When TiNb2SiC4 in P3m1 is calculated with HSE06, the electronic density of states near the Fermi level (within about 0.2 eV) is 0.345 states/eV per atom.

When In3Rh2Fe in P4/mmm is calculated with r2SCAN+SOC (remark: not the ground state), the electronic density of states near the Fermi level (within about 0.2 eV) is 0.489 states/eV per atom, the largest on-site spin moment is 2.661 μB and the largest absolute orbital contribution to an atom's magnetic moment is 0.065 μB.

When Cr2VWN4 in P3m1 is calculated with r2SCAN (remark: doubtful: the average over energy may be far from the value at the Fermi level itself, and can even change the other way), the electronic density of states near the Fermi level (within about 0.2 eV) is 0.451 states/eV per atom.

We ran r2SCAN on VNi2Pb in P21/m and found that its electronic density of states near the Fermi level (within about 0.2 eV) is 0.891 states/eV per atom.

We ran r2SCAN on AlGa2NiRh2Ti3 in Amm2 and found that its electronic density of states near the Fermi level (within about 0.2 eV) is 0.282 states/eV per atom.

We ran HSE06 on Ti4CN3 in Cmmm and found that its electronic density of states near the Fermi level (within about 0.2 eV) is 0.246 states/eV per atom.

When TiRh in P4/mmm (+1% biaxial strain in the (001) plane) is calculated with PBEsol, the electronic density of states near the Fermi level (within about 0.2 eV) is 1.255 states/eV per atom, the mean Fermi speed is 3.575 10⁵ m/s and the ⟨σ_∥⟩ (tension positive) is 1.723 GPa.

When In4NAs3 in Pmm2 (ε_biax = -0.75% in the (001) plane) is calculated with vdW-DF3-opt2, the electronic density of states near the Fermi level (within about 0.2 eV) is 0.054 states/eV per atom.

When WC-type NbN (shear strain of +4.5% between the [0001] and [11-20] directions) is calculated with PBEsol, the electronic density of states near the Fermi level (within about 0.2 eV) is 0.133 states/eV per atom, the energy relative to the unstrained structure is 15.73 meV atom⁻¹ and the shear component of the stress tensor is 10.48 GPa.

When rock salt NbC in Fm-3m is calculated with HSE06, the electronic density of states near the Fermi level (within about 0.2 eV) is 0.285 states/eV per atom and the mean Fermi speed is 10.40 10⁵ m/s.

When Al2CoTi in P4/mmm is calculated with r2SCAN, the electronic density of states near the Fermi level (within about 0.2 eV) is 0.690 states/eV per atom, the mean Fermi speed is 3.447 10⁵ m/s, the G_H is 97.55 GPa, the E_Hill is 240.2 GPa, the c11 is 269.5 GPa and the c12 is 74.56 GPa.

When GaNbHf2 in Cmcm is calculated with LDA, the electronic density of states near the Fermi level (within about 0.2 eV) is 0.835 states/eV per atom.

When Ni4Ir3W in I4/mmm (cell parameters taken from WCo3Ni4) is calculated with OFR2, the electronic density of states near the Fermi level (within about 0.2 eV) is 0.847 states/eV per atom.

When Sn4Ge3Si3 in Imm2 is calculated with LDA, the electronic density of states near the Fermi level (within about 0.2 eV) is 0.038 states/eV per atom.

When AgPtF4 in C2/m is calculated with LDA, the electronic density of states near the Fermi level (within about 0.2 eV) is 0.585 states/eV per atom.

We ran PBEsol on Sc4Sb3Se in Pmm2 and found that its electronic density of states near the Fermi level (within about 0.2 eV) is 0.431 states/eV per atom.